Relaxed structures from a DFT study of Ga on P's site in InP (F-43m)

They can include metastable forms and reference structures, such as a clean host or a free molecule. Learned potentials proposed many of the starting structures, and made any amorphous part.

A periodic cell (GaIn128P127), relaxed in r2SCAN:
256
Lattice="-11.8135 11.8135 11.8135 11.8135 -11.8135 11.8135 11.8135 11.8135 -11.8135" pbc="T T T"
In 8.86 11.818 -8.855
In 11.832 8.86 -8.841
P 13.302 7.379 -7.372
P 10.337 10.335 -7.383
In 11.817 5.903 -5.903
In 8.859 8.857 -5.909
In 11.807 11.81 -5.905
In 8.857 14.767 -5.908
P 10.337 7.382 -4.431
P 16.241 7.379 -4.429
P 7.372 10.326 -4.436
P 10.307 13.263 -4.435
In 2.958 5.914 -2.956
In 8.862 5.903 -2.957
In 14.765 5.901 -2.952
In 5.9 8.856 -2.956
In 11.812 8.858 -2.955
In 8.841 11.796 -2.955
In 5.909 14.77 -2.958
P 1.482 1.48 -1.479
P 7.388 1.477 -1.476
P 19.2 1.483 -1.47
P 4.433 4.431 -1.481
P 10.338 4.425 -1.477
P 16.24 4.425 -1.477
P 7.383 7.38 -1.481
P 13.288 7.383 -1.476
P 4.429 10.338 -1.48
P 10.334 10.333 -1.48
P 7.383 13.292 -1.481
P 4.435 16.256 -1.489
P 1.479 19.198 -1.476
In 0.01 0.007 0.006
In 5.912 0.001 0
In 14.765 2.941 -0.006
In 2.953 2.958 -0.008
In 8.86 2.954 0.002
In 5.902 5.912 -0.006
In 11.815 5.901 -0.002
In 17.716 5.903 -0.003
In 2.942 8.871 -0.007
In 8.857 8.861 -0.009
In 5.904 11.821 -0.007
In 11.807 11.804 0.006
In 2.954 14.787 -0.019
In 8.854 14.767 0.004
In 0.005 17.723 0.007
P 4.434 13.32 1.447
P 1.482 -1.477 1.48
P 7.387 -1.474 1.476
P 19.2 -1.47 1.484
P -1.476 1.478 1.478
P 4.423 1.479 1.477
P 10.338 1.476 1.475
P 16.244 1.474 1.473
P 1.47 4.424 1.466
P 7.376 4.439 1.484
P 13.289 4.425 1.475
P 19.192 4.431 1.477
P 4.425 7.389 1.467
P 10.339 7.391 1.474
P 1.465 10.349 1.464
P 7.39 10.345 1.465
P 13.292 10.332 1.479
P 1.48 16.244 1.477
P -1.447 19.193 1.507
In 14.764 -0.004 2.942
In 5.9 2.949 2.947
In 17.718 2.951 2.95
In 2.911 5.941 2.928
In 8.87 5.913 2.942
In -0.048 8.872 2.909
In 5.873 8.905 2.926
In 2.942 11.86 2.909
In 2.953 -0.004 2.958
In 8.859 0.005 2.954
In -0.007 2.956 2.955
In 11.81 2.954 2.953
In 14.769 5.903 2.951
In 11.821 8.861 2.956
In 8.858 11.821 2.955
In -0.004 14.772 2.953
In 5.907 14.77 2.952
In -2.952 17.72 2.957
In 2.957 17.718 2.955
P 7.381 -4.43 4.431
P 13.289 -4.426 4.425
P 19.195 -4.429 4.427
P 4.433 -1.478 4.43
P 10.336 -1.474 4.426
P 16.24 -1.476 4.425
P 1.471 1.471 4.424
P 7.375 1.488 4.438
P 13.289 1.477 4.426
P 19.193 1.478 4.431
P -1.482 4.43 4.429
P 4.369 4.434 4.431
P 10.328 4.439 4.437
P 16.245 4.431 4.429
P -4.428 7.385 4.431
P 1.406 7.395 4.367
P 7.39 7.449 4.422
P 13.293 7.38 4.43
P -1.484 10.344 4.426
P 10.347 10.344 4.423
P 4.417 10.405 4.368
P -4.431 13.291 4.434
P 1.47 13.297 4.426
P 7.383 13.295 4.429
P -1.477 16.245 4.434
P 4.429 16.241 4.432
In 6.084 5.744 5.725
In 2.982 8.828 5.777
In 11.815 -5.903 5.902
In 2.958 -2.954 5.913
In 8.861 -2.954 5.903
In 14.764 -2.95 5.901
In 5.901 -0.003 5.911
In 11.812 0.002 5.901
In 17.717 -0.002 5.902
In 2.911 2.934 5.943
In 8.864 2.951 5.913
In 14.769 2.953 5.903
In -5.903 5.908 5.906
In 0.004 5.905 5.905
In 11.818 5.912 5.911
In -2.947 8.86 5.908
In 8.885 8.904 5.94
In 14.768 8.856 5.912
In -5.903 11.811 5.91
In 0.01 11.803 5.907
In 5.909 11.808 5.904
In -2.95 14.764 5.908
In 2.954 14.76 5.908
In 5.905 17.717 5.907
P 1.504 10.308 7.343
P 13.301 -7.371 7.378
P 10.336 -4.43 7.381
P 16.242 -4.428 7.378
P 1.476 -1.477 7.383
P 7.382 -1.478 7.38
P 13.287 -1.473 7.381
P 4.424 1.47 7.389
P 10.335 1.48 7.389
P 16.244 1.478 7.381
P -4.427 4.433 7.383
P 1.409 4.374 7.4
P 7.379 4.436 7.442
P 13.293 4.432 7.38
P -7.378 7.386 7.385
P -1.471 7.383 7.382
P 10.345 7.389 7.388
P -4.425 10.337 7.386
P 7.443 10.404 7.397
P -7.381 13.291 7.382
P -1.473 13.286 7.382
P 4.431 13.284 7.382
P -4.429 16.243 7.381
P 1.477 16.238 7.386
P 7.38 16.241 7.384
Ga 4.319 7.489 7.494
In 2.972 5.793 8.843
In 0.036 8.846 8.847
In 6.033 8.83 8.834
In 2.968 11.775 8.845
In 11.831 -8.841 8.859
In 8.858 -5.909 8.856
In 5.9 -2.954 8.855
In 11.811 -2.953 8.856
In 2.942 -0.003 8.871
In 8.855 -0.004 8.86
In 14.768 0.002 8.856
In -0.047 2.912 8.872
In 5.87 2.935 8.902
In 11.82 2.959 8.86
In -2.947 5.909 8.859
In 8.883 5.942 8.902
In 14.768 5.914 8.855
In -5.901 8.863 8.862
In 11.818 8.871 8.871
In -8.857 11.815 8.859
In -2.942 11.809 8.862
In 8.902 11.859 8.871
In -5.903 14.766 8.857
In 0.006 14.754 8.862
In 5.905 14.76 8.859
P 10.336 -7.383 10.333
P 7.371 -4.435 10.324
P 13.288 -4.429 10.333
P 4.43 -1.477 10.337
P 10.333 -1.477 10.33
P 1.465 1.467 10.348
P 7.388 1.471 10.342
P 13.292 1.48 10.331
P -1.486 4.427 10.344
P 10.346 4.425 10.343
P 1.491 7.346 10.322
P -4.425 7.387 10.337
P -7.382 10.34 10.339
P -1.458 10.326 10.325
P 4.469 10.31 10.312
P 10.348 10.348 10.348
P 1.489 13.27 10.324
P 4.413 4.373 10.405
P 7.444 7.396 10.407
In 8.859 -8.855 11.817
In 11.806 -5.904 11.807
In 2.955 -2.955 11.814
In 8.84 -2.953 11.794
In 5.904 -0.003 11.819
In 11.806 0.007 11.802
In 8.858 2.956 11.82
In -5.903 5.911 11.811
In 0.002 5.907 11.812
In 5.908 5.905 11.81
In 2.966 8.846 11.779
In -8.857 8.86 11.815
In -2.942 8.863 11.808
In 0.006 11.808 11.807
In 5.906 11.804 11.805
In 2.941 2.912 11.861
In 8.903 8.872 11.861
P 4.431 -4.432 13.29
P 10.306 -4.434 13.26
P 7.383 -1.478 13.289
P 4.434 1.449 13.32
P -1.478 1.477 13.291
P 10.335 1.479 13.289
P -4.432 4.435 13.292
P 1.469 4.427 13.299
P 7.384 4.43 13.296
P -7.381 7.383 13.29
P -1.478 7.384 13.291
P 4.43 7.383 13.285
P 1.487 10.326 13.272
In 8.856 -5.907 14.765
In 5.909 -2.956 14.767
In 2.954 -0.018 14.786
In 8.855 0.005 14.767
In -0.005 2.954 14.773
In 5.908 2.953 14.771
In -2.954 5.909 14.767
In 2.953 5.909 14.761
In -5.904 8.859 14.765
In 0.004 8.863 14.756
In 5.905 8.86 14.761
P 1.48 1.477 16.244
P -1.479 4.434 16.245
P 4.43 4.433 16.241
P 4.435 -1.488 16.255
In 0.006 0.007 17.722
In -2.953 2.956 17.719
In 2.957 2.956 17.718
In 5.907 5.907 17.716
P 1.479 -1.476 19.197
P -1.448 1.506 19.193

A periodic cell (GaIn128P127), relaxed in HSE06:
256
Lattice="-11.8044 11.8044 11.8044 11.8044 -11.8044 11.8044 11.8044 11.8044 -11.8044" pbc="T T T"
In 11.822 8.853 -8.834
In 8.852 11.809 -8.847
P 13.29 7.373 -7.366
P 10.328 10.327 -7.377
In 11.806 5.898 -5.898
In 17.704 5.899 -5.9
In 8.851 8.85 -5.904
In 11.797 11.8 -5.899
In 8.848 14.755 -5.902
P 7.375 4.428 -4.427
P 13.279 4.421 -4.423
P 19.179 4.424 -4.425
P 10.328 7.376 -4.427
P 16.228 7.373 -4.424
P 7.366 10.318 -4.431
P 13.278 10.327 -4.426
P 4.427 13.281 -4.428
P 10.298 13.252 -4.43
In 2.955 5.909 -2.953
In 8.854 5.899 -2.953
In 5.895 8.849 -2.953
In 11.802 8.85 -2.952
In 8.834 11.787 -2.951
In 5.903 14.757 -2.954
In 14.753 5.896 -2.949
P 1.48 1.479 -1.477
P 7.38 1.475 -1.474
P 19.184 1.483 -1.467
P 4.428 4.427 -1.478
P 10.329 4.423 -1.474
P 16.227 4.421 -1.475
P 7.377 7.375 -1.478
P 13.279 7.377 -1.475
P 4.426 10.33 -1.478
P 10.325 10.324 -1.477
P 7.376 13.28 -1.478
P 4.431 16.242 -1.486
P 1.477 19.182 -1.473
In 0.009 0.007 0.008
In 14.752 2.94 -0.004
In 2.949 2.956 -0.007
In 8.853 2.95 0.002
In 5.899 5.905 -0.006
In 11.807 5.897 -0.003
In 17.702 5.898 -0.002
In 2.938 8.866 -0.007
In 8.848 8.855 -0.007
In 14.756 8.85 0.002
In 5.899 11.811 -0.005
In 11.796 11.795 0.008
In 2.95 14.774 -0.017
In 8.846 14.756 0.005
In 0.004 17.709 0.007
P 4.429 13.31 1.448
P 1.48 -1.477 1.479
P 7.38 -1.474 1.476
P 19.185 -1.467 1.484
P -1.476 1.478 1.478
P 4.417 1.472 1.471
P 10.329 1.474 1.475
P 16.229 1.477 1.478
P 1.469 4.421 1.468
P 7.371 4.433 1.483
P 13.278 4.423 1.475
P 19.177 4.428 1.477
P 4.421 7.383 1.463
P 10.334 7.387 1.47
P 1.463 10.341 1.464
P 7.383 10.335 1.468
P 13.281 10.324 1.479
P 10.326 13.279 1.478
P 1.477 16.232 1.476
P -1.448 19.179 1.506
In 14.752 -0.004 2.941
In 5.895 2.936 2.935
In 2.909 5.942 2.925
In 8.87 5.909 2.933
In 14.757 5.899 2.95
In -0.049 8.866 2.909
In 5.863 8.895 2.924
In 2.937 11.852 2.909
In 2.949 -0.006 2.956
In 8.853 0.003 2.951
In -0.008 2.954 2.954
In 11.801 2.95 2.951
In 17.703 2.951 2.951
In 11.811 8.855 2.956
In 8.85 11.812 2.954
In -0.005 14.761 2.952
In 5.902 14.76 2.951
In -2.951 17.706 2.956
In 2.954 17.705 2.953
P 7.374 -4.427 4.43
P 13.279 -4.423 4.422
P 19.179 -4.426 4.425
P 4.428 -1.478 4.428
P 10.328 -1.474 4.424
P 16.227 -1.475 4.422
P 1.47 1.469 4.422
P 7.37 1.484 4.434
P 13.278 1.476 4.424
P 19.177 1.477 4.428
P -1.482 4.427 4.427
P 4.364 4.42 4.419
P 10.32 4.433 4.433
P 16.231 4.429 4.429
P -4.425 7.379 4.429
P 1.405 7.39 4.365
P 7.388 7.441 4.416
P 13.282 7.375 4.427
P -1.484 10.337 4.424
P 10.336 10.335 4.421
P 4.414 10.398 4.365
P -4.429 13.282 4.431
P 1.467 13.287 4.424
P 7.377 13.286 4.427
P -1.478 16.232 4.431
P 4.425 16.229 4.43
In 6.139 5.669 5.664
In 2.959 8.843 5.771
In 11.806 -5.898 5.898
In 17.705 -5.901 5.899
In 2.955 -2.953 5.909
In 8.854 -2.953 5.899
In 14.753 -2.949 5.897
In 5.899 -0.006 5.905
In 11.805 -0.002 5.897
In 17.702 -0.002 5.898
In 2.909 2.926 5.943
In 8.868 2.936 5.909
In 14.757 2.95 5.899
In -5.9 5.903 5.904
In 0.001 5.901 5.902
In 11.81 5.905 5.905
In 14.757 8.849 5.909
In -2.946 8.853 5.904
In 8.88 8.895 5.941
In -5.899 11.802 5.906
In 0.002 11.801 5.906
In 5.903 11.802 5.901
In 2.95 14.749 5.904
In -2.951 14.755 5.905
P 1.491 10.312 7.342
P 13.29 -7.366 7.373
P 10.327 -4.427 7.376
P 16.228 -4.425 7.374
P 7.376 -1.478 7.376
P 13.278 -1.474 7.377
P 4.42 1.463 7.383
P 10.332 1.472 7.387
P -4.425 4.429 7.379
P 1.406 4.367 7.392
P 7.384 4.421 7.44
P 13.282 4.427 7.376
P -7.374 7.38 7.38
P -1.472 7.378 7.378
P 10.341 7.383 7.383
P -4.422 10.329 7.381
P 7.438 10.398 7.39
P -7.376 13.28 7.377
P -1.478 13.281 7.379
P 4.426 13.275 7.378
Ga 4.274 7.528 7.53
In 5.895 -2.953 8.849
In 2.954 5.777 8.85
In 14.756 5.909 8.849
In 0.033 8.841 8.842
In 6.032 8.844 8.846
In 2.963 11.77 8.842
In 11.821 -8.834 8.854
In 8.851 -5.904 8.85
In 11.802 -2.952 8.85
In 2.938 -0.007 8.866
In 8.848 -0.006 8.855
In 14.756 0.002 8.85
In -0.048 2.909 8.867
In 5.861 2.926 8.895
In 11.811 2.956 8.855
In -2.946 5.903 8.854
In 8.879 5.942 8.895
In -5.897 8.855 8.856
In 11.811 8.866 8.866
In -8.851 11.806 8.853
In -2.941 11.8 8.857
In 8.895 11.852 8.867
In 0.004 14.744 8.857
In 5.9 14.749 8.854
In -5.9 14.754 8.852
P 10.328 -7.377 10.327
P 7.365 -4.431 10.318
P 13.277 -4.426 10.327
P 4.426 -1.477 10.331
P 10.325 -1.477 10.324
P 1.463 1.465 10.341
P 7.382 1.469 10.334
P 13.281 1.479 10.324
P -1.485 4.423 10.338
P 10.336 4.421 10.335
P 1.485 7.342 10.319
P -4.422 7.381 10.33
P -7.377 10.33 10.33
P -1.46 10.319 10.319
P 4.462 10.313 10.315
P 10.34 10.34 10.341
P 1.485 13.263 10.319
P 4.412 4.367 10.398
P 7.439 7.39 10.399
In 8.852 -8.848 11.809
In 11.797 -5.9 11.8
In 8.833 -2.951 11.787
In 5.899 -0.004 11.811
In 11.796 0.007 11.795
In 8.85 2.954 11.812
In -5.899 5.906 11.803
In -0.002 5.905 11.806
In 5.902 5.901 11.803
In 2.962 8.841 11.772
In -8.851 8.853 11.807
In -2.941 8.857 11.8
In -5.898 11.803 11.803
In 0.005 11.798 11.799
In 5.898 11.802 11.803
In 2.937 2.909 11.852
In 8.895 8.866 11.853
P 4.427 -4.429 13.281
P 10.298 -4.43 13.252
P 7.376 -1.478 13.28
P 4.429 1.448 13.31
P 10.326 1.478 13.28
P -4.429 4.431 13.282
P 1.466 4.423 13.289
P 7.377 4.427 13.286
P -7.376 7.377 13.281
P -1.48 7.379 13.284
P 4.426 7.378 13.276
P 1.484 10.319 13.264
In 2.95 5.903 14.75
In 0.004 8.857 14.746
In 5.9 8.853 14.75
In 8.848 -5.902 14.755
In 5.903 -2.954 14.757
In 2.951 -0.017 14.775
In 8.847 0.005 14.756
In -0.005 2.951 14.762
In 5.902 2.951 14.76
In -2.953 5.905 14.757
In -5.9 8.852 14.754
P 4.431 -1.486 16.243
P 1.477 1.476 16.232
P -1.478 4.431 16.233
P 4.425 4.429 16.229
In 0.004 0.007 17.71
In -2.951 2.955 17.707
In 2.954 2.953 17.705
P 1.477 -1.474 19.183
P -1.448 1.505 19.179

A periodic cell (GaIn128P127, net moment 2 μB), relaxed in HSE06:
256
Lattice="-11.8044 11.8044 11.8044 11.8044 -11.8044 11.8044 11.8044 11.8044 -11.8044" pbc="T T T"
P 10.327 13.279 -10.33
In 11.806 8.853 -8.851
In 8.854 11.808 -8.848
P 7.378 7.375 -7.376
P 13.284 7.381 -7.375
P 10.327 10.327 -7.378
P 7.376 13.282 -7.376
In 11.807 5.904 -5.902
In 8.852 8.852 -5.901
In 5.902 11.806 -5.9
In 11.803 11.803 -5.903
In 5.902 17.703 -5.902
P 7.377 4.425 -4.426
P 13.282 4.427 -4.428
P 4.429 7.373 -4.425
P 10.326 7.374 -4.428
P 7.377 10.328 -4.426
P 13.27 10.322 -4.428
P 4.427 13.28 -4.425
P 7.377 16.229 -4.427
In 5.901 2.952 -2.951
In 11.807 2.951 -2.953
In 8.852 5.899 -2.951
In 14.759 5.906 -2.956
In 11.799 8.849 -2.953
In 5.902 8.852 -2.952
In 2.951 11.803 -2.95
In 8.852 11.806 -2.953
In 5.901 14.756 -2.951
In 2.953 17.703 -2.951
P 7.376 1.476 -1.476
P 4.423 4.427 -1.477
P 10.331 4.425 -1.478
P 16.245 4.431 -1.49
P 7.376 7.375 -1.477
P 13.282 7.379 -1.481
P 4.427 10.327 -1.475
P 10.325 10.328 -1.48
P 1.476 13.28 -1.476
P 7.378 13.282 -1.477
P 4.427 16.231 -1.472
P 1.478 19.179 -1.473
In 0.001 -0.001 0.002
In 5.901 -0.001 -0.001
In 2.951 2.949 -0.001
In 8.858 2.948 -0.003
In 14.778 2.948 -0.023
In 5.902 5.899 -0.002
In 11.81 5.902 -0.008
In 2.948 8.853 -0.002
In 8.853 8.853 -0.008
In 14.754 8.851 0.001
In 5.9 11.808 -0.004
In 11.795 11.798 0.004
In 2.952 14.753 -0.001
In 8.851 14.755 0.004
In 0.014 17.705 0.015
P 13.315 4.432 1.44
P 1.477 -1.475 1.477
P 13.28 -1.476 1.475
P 19.178 -1.471 1.485
P 4.426 1.475 1.474
P 10.336 1.468 1.464
P 16.236 1.474 1.471
P 1.465 4.422 1.466
P 7.38 4.424 1.47
P 4.424 7.374 1.473
P 10.334 7.383 1.463
P 1.473 10.329 1.474
P 7.38 10.334 1.466
P -1.477 13.28 1.477
P 4.427 13.279 1.477
P 10.323 13.278 1.481
P 1.484 16.226 1.485
P -1.474 19.179 1.479
In 8.857 -0.011 2.937
In 14.764 -0.006 2.947
In 5.921 2.936 2.949
In 11.859 2.936 2.896
In 17.708 2.951 2.948
In 2.936 5.901 2.937
In 8.871 5.895 2.932
In 14.763 5.902 2.945
In -0.003 8.853 2.948
In 5.899 8.863 2.933
In 11.806 8.851 2.949
In 2.949 11.803 2.95
In 17.706 -2.952 2.959
In 5.901 -2.942 2.956
In 2.953 0.001 2.954
In -0.002 2.949 2.952
In -2.951 11.803 2.952
In 8.85 11.802 2.953
In -0.002 14.753 2.953
In 5.902 14.755 2.953
In -2.952 17.703 2.954
In 2.956 17.709 2.957
P 10.416 4.436 4.339
P 7.375 -4.42 4.429
P 13.277 -4.425 4.433
P 4.435 -1.459 4.436
P 10.332 -1.477 4.423
P 16.234 -1.476 4.431
P 1.474 1.475 4.427
P 7.405 1.471 4.414
P 13.291 1.468 4.418
P -1.478 4.427 4.424
P 4.406 4.403 4.407
P 16.233 4.425 4.424
P -4.426 7.374 4.429
P 1.472 7.374 4.425
P 7.392 7.388 4.402
P 13.292 7.383 4.421
P -1.476 10.327 4.428
P 4.425 10.324 4.426
P 10.329 10.326 4.426
P -4.426 13.28 4.427
P 1.476 13.279 4.428
P 7.375 13.277 4.428
P -1.473 16.231 4.428
P 4.429 16.231 4.43
In 8.94 2.999 5.814
In 5.82 5.975 5.821
In 5.903 -5.897 5.903
In 11.799 -5.899 5.908
In 14.759 -2.956 5.904
In 2.956 -2.942 5.901
In 8.852 -2.942 5.903
In 5.912 0.03 5.913
In 11.818 -0.01 5.898
In 2.948 2.936 5.921
In 14.758 2.948 5.897
In -2.951 2.952 5.902
In -0.003 5.899 5.902
In 11.822 5.895 5.884
In -2.952 8.852 5.903
In 2.932 8.864 5.9
In 8.852 8.855 5.903
In -5.9 11.806 5.903
In -0.005 11.808 5.901
In 5.9 11.801 5.9
In 11.802 11.802 5.904
In -2.951 14.756 5.902
In 2.952 14.755 5.902
In 8.846 14.753 5.909
In -5.902 17.703 5.903
P 10.341 1.471 7.35
P 7.377 -7.374 7.378
P 13.276 -7.377 7.379
P 4.429 -4.42 7.376
P 10.326 -4.42 7.38
P 7.377 -1.466 7.378
P 13.289 -1.482 7.379
P -1.477 1.476 7.376
P 4.414 1.472 7.406
Ga 7.378 4.349 7.377
P 1.469 4.424 7.381
P 13.285 4.424 7.375
P -7.377 7.375 7.379
P -1.478 7.375 7.377
P 4.4 7.388 7.393
P 10.353 7.388 7.363
P -4.427 10.328 7.378
P 1.465 10.334 7.381
P 7.377 10.327 7.378
P -7.377 13.282 7.377
P -1.478 13.282 7.379
P 4.428 13.277 7.376
P 10.326 13.277 7.379
In 8.842 0.03 8.843
In 11.806 2.936 8.834
In 5.908 14.753 8.847
In 11.802 -8.854 8.853
In 8.852 -5.897 8.852
In 14.751 -5.901 8.854
In 5.902 -2.942 8.852
In 11.798 -2.942 8.854
In 2.937 -0.01 8.858
In -0.004 2.948 8.859
In 5.814 3 8.942
In -2.952 5.899 8.853
In 2.931 5.895 8.871
In 8.934 5.975 8.936
In -5.902 8.852 8.853
In -0.008 8.853 8.854
In 5.902 8.856 8.853
In 11.822 8.863 8.856
In -8.849 11.808 8.855
In -2.954 11.806 8.853
In 2.953 11.802 8.851
In 8.855 11.801 8.855
P 13.278 -10.33 10.328
P 10.325 -7.378 10.326
P 7.379 -4.42 10.326
P 13.275 -4.423 10.327
P 4.422 -1.477 10.333
P 10.319 -1.459 10.32
P 1.463 1.468 10.337
P 7.35 1.472 10.341
P -1.479 4.425 10.331
P 10.348 4.403 10.349
P -4.429 7.373 10.326
P 1.462 7.383 10.335
P -7.379 10.327 10.328
P -1.481 10.328 10.326
P 4.425 10.326 10.33
P 10.329 10.323 10.33
P 1.48 13.278 10.323
P 7.379 13.277 10.327
P 4.338 4.437 10.417
P 7.362 7.389 10.355
In 8.853 -8.854 11.803
In 5.907 -5.898 11.8
In 11.798 -5.9 11.799
In 8.854 -2.942 11.799
In 5.897 -0.01 11.818
In 11.801 0.001 11.802
In 8.834 2.936 11.807
In -5.903 5.903 11.808
In -0.009 5.902 11.811
In 5.884 5.895 11.824
In -2.954 8.849 11.8
In -8.851 8.853 11.807
In 2.948 8.851 11.807
In 8.855 8.864 11.823
In 0.003 11.798 11.795
In 5.904 11.802 11.802
In 2.895 2.937 11.86
P 7.378 -7.377 13.277
P 4.432 -4.425 13.277
P 10.326 -4.423 13.275
P 1.474 -1.476 13.281
P 7.379 -1.482 13.289
P 4.418 1.468 13.292
P -4.428 4.427 13.283
P 1.439 4.432 13.316
P 7.374 4.424 13.286
P -7.376 7.381 13.285
P -1.482 7.379 13.283
P 4.42 7.384 13.293
P -4.429 10.322 13.27
In 8.853 -5.901 14.752
In 5.904 -2.956 14.76
In 2.946 -0.006 14.765
In -0.024 2.948 14.779
In 5.896 2.948 14.759
In -2.957 5.906 14.76
In 2.944 5.902 14.764
In 0 8.851 14.755
P 4.43 -1.476 16.234
P 1.47 1.473 16.237
P -1.491 4.431 16.246
P 4.424 4.425 16.234
In 2.958 -2.952 17.707
In 2.947 2.951 17.709
P 1.484 -1.471 19.179
